Computed values

At the dielectric-dependent r2SCAN hybrid on r2SCAN geometries level, Ta on Si's site at the C core of the basal 90° Shockley partial in SiC (P63mc) (4H polytype, Burgers vector 1/3⟨1-100⟩, line along ⟨11-20⟩, glide plane (0001), core structure: glide set, with the single-period reconstruction, one defect per 12.3 Å of line) (remark: the same calculation in r2SCAN missed its lab check in Si) shows a dislocation binding energy with the Fermi level at the middle of the band gap, positive if attractive, defect charge +1 in the bulk and 0 at the dislocation core of 1.62 eV.
According to HSE06 on r2SCAN geometries, carbon on the phosphorus sublattice at the P-core Lomer dislocation in GaP (#216) (Burgers vector 1/2⟨110⟩, line along ⟨110⟩, glide plane (001), core structure: 5/7 ring, one defect per 15.4 Å of line) (remark: the same calculation in r2SCAN missed its lab check in Si; includes the potential of a charged line, which depends on the cell; the crystal between the cell's cores is strongly sheared) has a binding energy to the dislocation in charge state -1 (positive = attractive) of 1.32 eV.
At the dielectric-dependent r2SCAN hybrid on r2SCAN geometries level, interstitial Cu at the threading screw (c-type) dislocation in GaN (P63mc) (Burgers vector [0001], line along [0001], lowest core structure found, one defect per 10.4 Å of line) (remark: the same calculation in r2SCAN missed its lab check in Si) shows a binding energy to the dislocation in charge state +1 (positive = attractive) of 3.34 eV.
At the r²SCAN level, Ni_Ga at the Ga core of the 30° Shockley partial dislocation in GaAs (#216) (Burgers vector 1/6⟨112⟩, line along ⟨110⟩, glide plane (111), core structure: glide set, with its core atoms paired along the line, one defect per 16.0 Å of line) (remark: this method missed its lab check in Si) shows a binding energy to the dislocation (positive = attractive) at a Fermi level 0.18 eV above the VBM of 0.61 eV and a binding energy to the dislocation (positive = attractive) at a Fermi level 0.88 eV above the VBM of 0.03 eV.
At the HSE06 on r2SCAN geometries level, the Zn vacancy at the Se core of the 30° Shockley partial in ZnSe (F-43m) (Burgers vector 1/6⟨112⟩, line along ⟨110⟩, glide plane (111), lowest core structure found, one defect per 16.0 Å of line) (remark: the same calculation in r2SCAN missed its lab check in Si; the core shifts or is rebuilt, so it depends on the defects' spacing) shows a dislocation binding energy with the Fermi level at the middle of the band gap, positive if attractive, defect charge -2 in the bulk and 0 at the dislocation core of 0.84 eV, a binding energy to the dislocation in charge state 0 (positive = attractive) of 2.37 eV and a binding energy to the dislocation in charge state -2 (positive = attractive) of -0.43 eV.
According to HSE06 on r2SCAN geometries, interstitial sulfur atom at a 90° Shockley partial dislocation in Si (#227) (Burgers vector 1/6⟨112⟩, line along ⟨110⟩, glide plane (111), core structure: glide set, with the single-period reconstruction, one defect per 15.4 Å of line) (remark: the same calculation in r2SCAN missed its lab check) has a binding energy to the dislocation (positive = attractive) at a Fermi level 0.1 eV above the VBM of 1.69 eV and a binding energy to the dislocation (positive = attractive) at a Fermi level 0.98 eV above the VBM of 1.69 eV.
According to PBEsol, Ga on Ta's site at the 1/2⟨111⟩ edge dislocation in Ta (Im-3m) (Burgers vector 1/2⟨111⟩, line along ⟨112⟩, glide plane (110), one defect per 8.0 Å of line) (remark: the same calculation in r2SCAN missed its lab check) has a defect–dislocation binding energy, positive for attraction of 0.63 eV.
At the r²SCAN level, interstitial Zn at the Al core of the 30° Shockley partial in AlAs (F-43m) (Burgers vector 1/6⟨112⟩, line along ⟨110⟩, glide plane (111), core structure: glide set, with its core atoms paired along the line, one defect per 16.1 Å of line) (remark: this method missed its lab check in Si; includes the potential of a charged line, which depends on the cell) shows a binding energy to the dislocation in charge state +2 (positive = attractive) of 1.12 eV and a binding energy to the dislocation in charge state +1 (positive = attractive) of 1.15 eV.
According to dielectric-dependent r2SCAN hybrid on r2SCAN geometries, Bi on Ge's site at the perfect screw dislocation in Ge (Fd-3m) (Burgers vector 1/2⟨110⟩, line along ⟨110⟩, core structure: glide set, reconstructed with a double period, one defect per 16.1 Å of line) (remark: the same calculation in r2SCAN missed its lab check in Si; the clean core has a lower form, which was corrected for; an electronic state is unsure) has a defect–dislocation binding energy (>0 attractive), Fermi level 48% up the band gap, core charge 0, bulk charge +1 of 0.41 eV.
At the dielectric-dependent r2SCAN hybrid on r2SCAN geometries level, Ni on In's site at the In core of the perfect 60° dislocation in InP (F-43m) (Burgers vector 1/2⟨110⟩, line along ⟨110⟩, glide plane (111), core structure: glide set, with a 5/7 ring and a single period, one defect per 16.7 Å of line) (remark: the same calculation in r2SCAN missed its lab check in Si) shows a dislocation binding energy with the Fermi level at the middle of the band gap, positive if attractive, defect charge -1 in the bulk and 0 at the dislocation core of 0.52 eV.
According to HSE06 on r2SCAN geometries, N substituting for O at a mixed (a+c) threading dislocation in ZnO (#186) (slip vector 1/3⟨11-23⟩, slip plane (1-100), line sense [0001], minimum-energy core found, single defect in a cell 10.4 Å long along the line) (remark: the same calculation in r2SCAN missed its lab check in Si; the core shifts or is rebuilt, so it depends on the defects' spacing; may not be converged with the cell's size) has a binding energy to the dislocation (positive = attractive) at a Fermi level 0.14 eV above the VBM of 3.23 eV and a binding energy to the dislocation (positive = attractive) at a Fermi level 2.45 eV above the VBM of 0.34 eV.
According to HSE06 on r2SCAN geometries, Cr_Al at an a-type edge threading dislocation in AlN (#186) (Burgers vector 1/3⟨11-20⟩, line along [0001], glide plane (1-100), core structure: 4 ring, one defect per 10.0 Å of line) (remark: the same calculation in r2SCAN missed its lab check in Si; the clean core has a lower form, which was corrected for) has a binding energy to the dislocation (positive = attractive) at a Fermi level 0.5 eV above the VBM of 0.69 eV and a binding energy to the dislocation (positive = attractive) at a Fermi level 3.72 eV above the VBM of 2.57 eV.
According to r²SCAN, the Ga vacancy at the Ga core of the 30° Shockley partial in GaSb (F-43m) (Burgers vector 1/6⟨112⟩, line along ⟨110⟩, glide plane (111), core structure: glide set, with its core atoms paired along the line, one defect per 17.3 Å of line) (remark: this method missed its lab check in Si; includes the potential of a charged line, which depends on the cell) has a binding energy to the dislocation (positive = attractive) at a Fermi level 0.09 eV above the VBM of 1.04 eV and a binding energy to the dislocation (positive = attractive) at a Fermi level 0.36 eV above the VBM of 0.68 eV.
According to dielectric-dependent r2SCAN hybrid on r2SCAN geometries, interstitial sodium atom at a 90° Shockley partial dislocation in C (#227) (Burgers vector 1/6⟨112⟩, line along ⟨110⟩, glide plane (111), core structure: glide set, with the double-period reconstruction, one defect per 10.1 Å of line) (remark: the same calculation in r2SCAN missed its lab check in Si) has a dislocation binding energy with the Fermi level at the middle of the band gap, positive if attractive, defect charge +1 in the bulk and 0 at the dislocation core of 7.51 eV.
According to HSE06 on r2SCAN geometries, Au on Al's site at the Sb core of the 30° Shockley partial in AlSb (F-43m) (Burgers vector 1/6⟨112⟩, line along ⟨110⟩, glide plane (111), core structure: glide set, with its core atoms paired along the line, one defect per 17.5 Å of line) (remark: the same calculation in r2SCAN missed its lab check in Si) has a binding energy to the dislocation in charge state 0 (positive = attractive) of 1.13 eV.